DFT results

compound & system & method & remark & result \\
\hline
clean β-Si3N4(10-10) slab & C atom (bonded to 3 H and N; one of 2 alike) of intact adsorbed SiMe3(NMe2), 0.76 nm⁻² coverage & HSE06 ΔSCF on r²SCAN+rVV10 geometries & its lab check passed, but had no case like this; a bond of the surface opens & C 1s binding energy (referenced to the vacuum level of the adsorbate-free surface, calibrated to one measured line) 292.29 eV \\
distorted, bare (100) slab of cubic TaN & Cl atom (bonded to W, and to Ta of the surface; Cl-W 2.43 Å, Cl-surface Ta 2.41 Å; one of 2 alike) of intact adsorbed WCl5, 0.65 nm⁻² coverage & RPBE ΔSCF on r²SCAN+rVV10 geometries & not checked against measurements; the thin slab distorts; the surface is metastable, as it has a lower form; the slab is probably too thin, so it may be 0.4 eV off & Cl 2p3/2 binding energy shift relative to Cl bonded to H in gas-phase HCl (work function of the adsorbate-free surface added) -4.70 eV \\
pair of parallel-oriented MoSi2N4 septuple layers stacked AbBcBbA BcCaCcB from bottom to top & under -2% biaxial strain, stacking listed bottom to top, anions in uppercase & HSE06 on r²SCAN+rVV10 geometries & not checked against measurements & V_top − V_bottom (mean electrostatic potential at each layer's atoms) 96.8 mV \\
amorphous oxide with a metal composition of In:Ga:Zn = 3:1:2 & In atom (bonded to 6 O; 3.85 Å from the defect) at an O vacancy with one H 2.0 Å away (charge -1; as H on metal; the missing O was bonded to 3 In; the metals nearest to the vacant site are In at 1.7 Å, In at 1.7 Å, In at 2.2 Å, Ga at 3.6 Å and Ga at 3.6 Å) & LAK on r²SCAN geometries & such values missed their lab check, which had only other elements; a learned potential made the glass; metals trap two of the electrons, and in HSE06 such forms are almost never as stable as charge +1 & C_Q(¹¹⁵In) 194 MHz \\